## tetragonal Pd14InTe (P4/mmm), (1 0 1) surface
r²SCAN results
surface energy γ: 1.31 J m-2

## rock-salt AgBr (Fm-3m)
r²SCAN results
calculated E_gap: 1.29 eV
experimental value: band gap = 2.7 eV (rock-salt)

## orthorhombic Rb6NiPd2Cr6Te12 (Fmmm)
r2SCAN+rVV10 results
crystal density: 5.13 g/cm^3
energy above the convex hull of competing phases: 77 meV per atom
E_coh per atom: 3.28 eV per atom

## rhombohedral CsAgF6 (R-3)
r2SCANh results
calculated direct gap E_g^dir: 3.33 eV
crystal density: 4.21 g/cm^3
energy above the convex hull of competing phases: -30 meV per atom

## GeSb2Po2Te2 (R-3m)
r2SCAN+D4 results
formation energy from the elements: -0.02 eV per atom

## CsPbVSe4 (P212121)
r2SCAN+rVV10 results
cell volume per atom: 31.4 Å³ per atom

## Al2SiO5 (C2/m)
r²SCAN results
shear modulus G: 121 GPa
Young's modulus: 297 GPa
experimental value: Al2SiO5 (sillimanite, Pnma): shear modulus = 92.86 GPa (single crystal, isotropic average), Young's modulus = 236 GPa (single crystal, isotropic average)

## Cs2K4CdP2Te (R-3m)
r²SCAN results
magnetization M: 0.00 μB/atom

## orthorhombic NbPtGe (Pnma)
r²SCAN results
bulk modulus K: 204 GPa

## BeH2 (Pnma)
r²SCAN results
mass loss as H2 in the first decomposition step: 18.28 %

## orthorhombic Co2TiSi (Pnma), (2 1 0) surface
r²SCAN results
surface energy γ: 2.04 J m-2

## tetragonal Sr8YV3O16 (I4/m)
r2SCAN+U results
formation energy from the elements: -3.07 eV per atom

## Mn2O(PO4) (C2/c)
r2SCAN+U results
cell volume per atom: 11.3 Å³ per atom

## BiNi2AlO6 (P21/c)
r2SCAN+U+rVV10 results
max. atomic moment: 1.50 μB
magnetic polarization J: 0.23 T
magnitude of the spin polarization at the Fermi level: 99 %
lowest energy among non-FM spin configurations, referenced to FM: 9 meV per magnetic atom

## trigonal Ti9PbSi2C6 (P-3m1)
r²SCAN results
cell volume per atom: 12.6 Å³ per atom

## rhombohedral LuCr2Mo5O12 (R3)
the RPA on the spins' coupling (on r2SCAN+U's orbitals) results
RPA ferromagnetic stabilization energy: -283 meV per magnetic atom